With DFT-r2SCAN, we obtain for Hf2B3 [Cmcm] a bulk modulus B of 231 GPa.
With DFT-r2SCAN, we obtain for Al4Ge2La2Rh [I4/mmm] a bulk modulus B of 86 GPa.
Calculations on GeMgN4Sr3 [Pnna] with DFT-r2SCAN yield a bulk modulus B of 80 GPa.
With r2SCAN+U, we obtain for NiO6SnTe [P-31c] a bulk modulus B of 197 GPa.
Calculations on Ga3MgY2Zn4 [P-4m2] with DFT-r2SCAN yield a bulk modulus B of 80 GPa.
With r2SCAN+rVV10, we obtain for Al2P4S13 [P-1] a bulk modulus B of 18 GPa.
Calculations on Ge2La2Pd [C2/m] with DFT-r2SCAN yield a bulk modulus B of 76 GPa.
Calculations on BaGePd3 [Imma] with DFT-r2SCAN yield a bulk modulus B of 86 GPa.
With r2SCAN+U, we obtain for NaFeP2O7 [P21/c] a bulk modulus B of 80 GPa.
Calculations on C5Hf4Ti [I4/m] with DFT-r2SCAN yield a bulk modulus B of 246 GPa.
Calculations on CoMn2S8Ti2 [C2/m] with DFT-r2SCAN yield a bulk modulus B of 62 GPa.
Calculations on AgBaGe3Sr [Fmmm] with DFT-r2SCAN yield a bulk modulus B of 52 GPa.
Calculations on AlBi2BrCl4Te2 [C2/c] with r2SCAN+rVV10 yield a bulk modulus B of 22 GPa.
With DFT-r2SCAN, we obtain for AgAl5Fe4 [P4/mmm] a bulk modulus B of 117 GPa.
With DFT-r2SCAN, we obtain for TaNiB3 [Cmcm] a bulk modulus B of 294 GPa.
With DFT-r2SCAN, we obtain for AgAs2Hf6 [P-62m] a bulk modulus B of 138 GPa.
Calculations on CuLaNi3Zn [P2/m] with DFT-r2SCAN yield a bulk modulus B of 125 GPa.
Calculations on CuLu2O4 [I4/mmm] with DFT-r2SCAN yield a bulk modulus B of 172 GPa.
With DFT-r2SCAN, we obtain for CdO6Sb2 [P-31m] a bulk modulus B of 128 GPa.
With r2SCAN+rVV10, we obtain for C6H6NNaO3S [P2_1/c] a bulk modulus B of 15 GPa.
Calculations on NbSSe [P-3m1] with r2SCAN+rVV10 yield a bulk modulus B of 48 GPa.
With DFT-r2SCAN, we obtain for half-Heusler CoGeV a bulk modulus B of 194 GPa.
With DFT-r2SCAN, we obtain for CeSnZn [P6_3/mmc] a bulk modulus B of 62 GPa.
Calculations on Sr4PdAu3 [Pmm2] with DFT-r2SCAN yield a bulk modulus B of 43 GPa.